formula, space group, method, net spin moment [μB/atom]
MoMnRuZn, F-43m, PBEsol, 0.23